| Compound | Case | Theory | Remark | Bader charge on O [e] |
|---|---|---|---|---|
| O replacing N in the TiN(001) / a-ZrO2 / TiN(001) stack | interface 1, first electrode layer from the oxide, 5 titanium neighbours, N = 8.6×10¹³ cm⁻² | DFT-PBEsol | one site in one model | -1.35 |
| O on N's site in a stack of monoclinic HfO2(010) between TiN(001) electrodes with 7.5 more O per nm² | interface 1, first electrode layer from the oxide, 5 titanium neighbours, N = 9.4×10¹³ cm⁻² | hybrid DFT (HSE06) | one site in one model | -1.35 |